Simulation summary

We ran LDA on In4N3F3 (C2) (remark: doubtful) and found that its density of states within about 0.2 eV of the Fermi level is 0.013 states/eV per atom.